Simulation summary

Crystal, Symmetry, System, Method, Remark, Result
MgMo2O4, Fd-3m, "temperature: 300, grain: 50, mass of: Mo, mass: 27.0", "Boltzmann equation in r2SCAN+U, with Mo's mass set to 27", without scattering by spins, "mean lattice thermal conductivity at 300 K by the Boltzmann equation in r2SCAN+U, with one element's mass changed 40.10 W/(m K); lattice thermal conductivity in its best direction at 300 K by the Boltzmann equation in r2SCAN+U, with one element's mass changed 40.10 W/(m K); lattice thermal conductivity in its worst direction at 300 K by the Boltzmann equation in r2SCAN+U, with one element's mass changed 40.10 W/(m K); ratio of the best direction's lattice thermal conductivity to the worst's at 300 K by the Boltzmann equation in r2SCAN+U, with one element's mass changed 1.00; mean lattice thermal conductivity with one isotope of each element at 300 K by the Boltzmann equation in r2SCAN+U, with one element's mass changed 41.73 W/(m K); lattice thermal conductivity along a at 300 K by the Boltzmann equation in r2SCAN+U, with one element's mass changed 40.10 W/(m K)"
MnTi2O2(PO4)2, P21/c, "temperature: 300, grain: 20, mass of: Mn, mass: 24.3", "Boltzmann equation in r2SCAN+U, with Mn's mass set to 24.3", without scattering by spins, "mean lattice thermal conductivity at 300 K by the Boltzmann equation in r2SCAN+U, with one element's mass changed 4.60 W/(m K); lattice thermal conductivity in its best direction at 300 K by the Boltzmann equation in r2SCAN+U, with one element's mass changed 5.38 W/(m K); lattice thermal conductivity in its worst direction at 300 K by the Boltzmann equation in r2SCAN+U, with one element's mass changed 4.09 W/(m K); ratio of the best direction's lattice thermal conductivity to the worst's at 300 K by the Boltzmann equation in r2SCAN+U, with one element's mass changed 1.32; mean lattice thermal conductivity with one isotope of each element at 300 K by the Boltzmann equation in r2SCAN+U, with one element's mass changed 4.61 W/(m K); lattice thermal conductivity along a at 300 K by the Boltzmann equation in r2SCAN+U, with one element's mass changed 4.94 W/(m K)"
MgNi2F6, P42/mnm, "temperature: 300, grain: 20, mass of: Mg, mass: 58.7", "Boltzmann equation in r2SCAN+U, with Mg's mass set to 58.7", without scattering by spins, "mean lattice thermal conductivity at 300 K by the Boltzmann equation in r2SCAN+U, with one element's mass changed 15.53 W/(m K); lattice thermal conductivity in its best direction at 300 K by the Boltzmann equation in r2SCAN+U, with one element's mass changed 20.07 W/(m K); lattice thermal conductivity in its worst direction at 300 K by the Boltzmann equation in r2SCAN+U, with one element's mass changed 13.26 W/(m K); ratio of the best direction's lattice thermal conductivity to the worst's at 300 K by the Boltzmann equation in r2SCAN+U, with one element's mass changed 1.51; mean lattice thermal conductivity with one isotope of each element at 300 K by the Boltzmann equation in r2SCAN+U, with one element's mass changed 15.88 W/(m K); lattice thermal conductivity along a at 300 K by the Boltzmann equation in r2SCAN+U, with one element's mass changed 13.26 W/(m K)"
delafossite CuFeO2, R-3m, "temperature: 300, mass of: Cu, mass: 12.0", "Boltzmann equation in r2SCAN+U, with Cu's mass set to 12", without scattering by spins, "mean lattice thermal conductivity at 300 K by the Boltzmann equation in r2SCAN+U, with one element's mass changed 22.94 W/(m K); lattice thermal conductivity in its best direction at 300 K by the Boltzmann equation in r2SCAN+U, with one element's mass changed 24.42 W/(m K); lattice thermal conductivity in its worst direction at 300 K by the Boltzmann equation in r2SCAN+U, with one element's mass changed 22.19 W/(m K); ratio of the best direction's lattice thermal conductivity to the worst's at 300 K by the Boltzmann equation in r2SCAN+U, with one element's mass changed 1.10; mean lattice thermal conductivity with one isotope of each element at 300 K by the Boltzmann equation in r2SCAN+U, with one element's mass changed 23.04 W/(m K); lattice thermal conductivity along a at 300 K by the Boltzmann equation in r2SCAN+U, with one element's mass changed 22.19 W/(m K)"
Ga2UO6, P-31m, "temperature: 300, grain: 20, mass of: Ga, mass: 52.0", "Boltzmann equation in r2SCAN+U, with Ga's mass set to 52", -, "mean lattice thermal conductivity at 300 K by the Boltzmann equation in r2SCAN+U, with one element's mass changed 13.60 W/(m K); lattice thermal conductivity in its best direction at 300 K by the Boltzmann equation in r2SCAN+U, with one element's mass changed 14.37 W/(m K); lattice thermal conductivity in its worst direction at 300 K by the Boltzmann equation in r2SCAN+U, with one element's mass changed 13.21 W/(m K); ratio of the best direction's lattice thermal conductivity to the worst's at 300 K by the Boltzmann equation in r2SCAN+U, with one element's mass changed 1.09; mean lattice thermal conductivity with one isotope of each element at 300 K by the Boltzmann equation in r2SCAN+U, with one element's mass changed 13.62 W/(m K); mean width of the phonons, as a share of their frequency, at 300 K by the Boltzmann equation in r2SCAN+U, with one element's mass changed 1.84 %"
Mg3WO6, R-3, "temperature: 300, grain: 20, mass of: Mg, mass: 54.9", "Boltzmann equation in r2SCAN+U, with Mg's mass set to 54.9", -, "mean lattice thermal conductivity at 300 K by the Boltzmann equation in r2SCAN+U, with one element's mass changed 3.17 W/(m K); lattice thermal conductivity in its best direction at 300 K by the Boltzmann equation in r2SCAN+U, with one element's mass changed 3.30 W/(m K); lattice thermal conductivity in its worst direction at 300 K by the Boltzmann equation in r2SCAN+U, with one element's mass changed 2.90 W/(m K); ratio of the best direction's lattice thermal conductivity to the worst's at 300 K by the Boltzmann equation in r2SCAN+U, with one element's mass changed 1.14; mean lattice thermal conductivity with one isotope of each element at 300 K by the Boltzmann equation in r2SCAN+U, with one element's mass changed 3.18 W/(m K); mean width of the phonons, as a share of their frequency, at 300 K by the Boltzmann equation in r2SCAN+U, with one element's mass changed 4.13 %"
HgFe2O4, Fd-3m, "temperature: 300, mass of: Hg, mass: 58.9", "Boltzmann equation in r2SCAN+U, with Hg's mass set to 58.9", without scattering by spins, "mean lattice thermal conductivity at 300 K by the Boltzmann equation in r2SCAN+U, with one element's mass changed 5.03 W/(m K); lattice thermal conductivity in its best direction at 300 K by the Boltzmann equation in r2SCAN+U, with one element's mass changed 5.03 W/(m K); lattice thermal conductivity in its worst direction at 300 K by the Boltzmann equation in r2SCAN+U, with one element's mass changed 5.03 W/(m K); ratio of the best direction's lattice thermal conductivity to the worst's at 300 K by the Boltzmann equation in r2SCAN+U, with one element's mass changed 1.00; mean lattice thermal conductivity with one isotope of each element at 300 K by the Boltzmann equation in r2SCAN+U, with one element's mass changed 5.04 W/(m K); lattice thermal conductivity along a at 300 K by the Boltzmann equation in r2SCAN+U, with one element's mass changed 5.03 W/(m K)"
Li4Mn3O8, C2/m, "temperature: 300, mass of: Li, mass: 1.5", "Boltzmann equation in r2SCAN+U, with Li's mass set to 1.5", without scattering by spins, "mean lattice thermal conductivity at 300 K by the Boltzmann equation in r2SCAN+U, with one element's mass changed 11.17 W/(m K); lattice thermal conductivity in its best direction at 300 K by the Boltzmann equation in r2SCAN+U, with one element's mass changed 14.96 W/(m K); lattice thermal conductivity in its worst direction at 300 K by the Boltzmann equation in r2SCAN+U, with one element's mass changed 4.33 W/(m K); ratio of the best direction's lattice thermal conductivity to the worst's at 300 K by the Boltzmann equation in r2SCAN+U, with one element's mass changed 3.46; mean lattice thermal conductivity with one isotope of each element at 300 K by the Boltzmann equation in r2SCAN+U, with one element's mass changed 11.19 W/(m K); lattice thermal conductivity along a at 300 K by the Boltzmann equation in r2SCAN+U, with one element's mass changed 14.94 W/(m K)"
BaCu(SeO3)2, C2/c, "temperature: 300, mass of: Ba, mass: 87.6", "Boltzmann equation in r2SCAN+U, with Ba's mass set to 87.6", without scattering by spins, "mean lattice thermal conductivity at 300 K by the Boltzmann equation in r2SCAN+U, with one element's mass changed 1.58 W/(m K); lattice thermal conductivity in its best direction at 300 K by the Boltzmann equation in r2SCAN+U, with one element's mass changed 1.98 W/(m K); lattice thermal conductivity in its worst direction at 300 K by the Boltzmann equation in r2SCAN+U, with one element's mass changed 0.88 W/(m K); ratio of the best direction's lattice thermal conductivity to the worst's at 300 K by the Boltzmann equation in r2SCAN+U, with one element's mass changed 2.25; mean lattice thermal conductivity with one isotope of each element at 300 K by the Boltzmann equation in r2SCAN+U, with one element's mass changed 1.59 W/(m K); lattice thermal conductivity along a at 300 K by the Boltzmann equation in r2SCAN+U, with one element's mass changed 1.16 W/(m K)"
mullite-type Bi2Fe4O9, -, "temperature: 300, grain: 50, mass of: Bi, mass: 55.9", "Boltzmann equation in r2SCAN+U, with Bi's mass set to 55.9", without scattering by spins, "mean lattice thermal conductivity at 300 K by the Boltzmann equation in r2SCAN+U, with one element's mass changed 4.02 W/(m K); mean lattice thermal conductivity with one isotope of each element at 300 K by the Boltzmann equation in r2SCAN+U, with one element's mass changed 4.04 W/(m K); mean lattice thermal conductivity in grains of 50 nm at 300 K by the Boltzmann equation in r2SCAN+U, with one element's mass changed 2.39 W/(m K)"
Sr6YMn(BO3)6, P-1, "temperature: 300, mass of: Sr, mass: 137.3", "Boltzmann equation in r2SCAN+U, with Sr's mass set to 137.3", without scattering by spins, "mean lattice thermal conductivity at 300 K by the Boltzmann equation in r2SCAN+U, with one element's mass changed 1.81 W/(m K); lattice thermal conductivity in its best direction at 300 K by the Boltzmann equation in r2SCAN+U, with one element's mass changed 1.99 W/(m K); lattice thermal conductivity in its worst direction at 300 K by the Boltzmann equation in r2SCAN+U, with one element's mass changed 1.68 W/(m K); ratio of the best direction's lattice thermal conductivity to the worst's at 300 K by the Boltzmann equation in r2SCAN+U, with one element's mass changed 1.19; mean lattice thermal conductivity with one isotope of each element at 300 K by the Boltzmann equation in r2SCAN+U, with one element's mass changed 1.82 W/(m K); lattice thermal conductivity along a at 300 K by the Boltzmann equation in r2SCAN+U, with one element's mass changed 1.80 W/(m K)"
Cu2ZnO4, I41/amd, "temperature: 300, mass of: Zn, mass: 112.4", "Boltzmann equation in r2SCAN+U, with Zn's mass set to 112.4", -, "mean lattice thermal conductivity at 300 K by the Boltzmann equation in r2SCAN+U, with one element's mass changed 19.17 W/(m K); lattice thermal conductivity in its best direction at 300 K by the Boltzmann equation in r2SCAN+U, with one element's mass changed 25.68 W/(m K); lattice thermal conductivity in its worst direction at 300 K by the Boltzmann equation in r2SCAN+U, with one element's mass changed 6.14 W/(m K); ratio of the best direction's lattice thermal conductivity to the worst's at 300 K by the Boltzmann equation in r2SCAN+U, with one element's mass changed 4.18; mean lattice thermal conductivity with one isotope of each element at 300 K by the Boltzmann equation in r2SCAN+U, with one element's mass changed 20.40 W/(m K); mean width of the phonons, as a share of their frequency, at 300 K by the Boltzmann equation in r2SCAN+U, with one element's mass changed 1.26 %"
MgVO3, Cmcm, "temperature: 300, mass of: O, mass: 64.0", "Boltzmann equation in r2SCAN+U, with O's mass set to 64", without scattering by spins, "mean lattice thermal conductivity at 300 K by the Boltzmann equation in r2SCAN+U, with one element's mass changed 8.19 W/(m K); lattice thermal conductivity in its best direction at 300 K by the Boltzmann equation in r2SCAN+U, with one element's mass changed 10.03 W/(m K); lattice thermal conductivity in its worst direction at 300 K by the Boltzmann equation in r2SCAN+U, with one element's mass changed 6.48 W/(m K); ratio of the best direction's lattice thermal conductivity to the worst's at 300 K by the Boltzmann equation in r2SCAN+U, with one element's mass changed 1.55; mean lattice thermal conductivity with one isotope of each element at 300 K by the Boltzmann equation in r2SCAN+U, with one element's mass changed 8.23 W/(m K); lattice thermal conductivity along a at 300 K by the Boltzmann equation in r2SCAN+U, with one element's mass changed 8.05 W/(m K)"